Computed values

BBaKO₈P₂ (space group #9) by r2SCAN, static, by perturbation theory => zero-frequency NLO coefficient d for co-polarized fields, maximized over direction 1.009 pm/V, static powder SHG coefficient 0.57 pm/V
As₂BKO₈Sr (space group #9) by r2SCAN, static, by perturbation theory => zero-frequency NLO coefficient d for co-polarized fields, maximized over direction 1.633 pm/V, static powder SHG coefficient 1.03 pm/V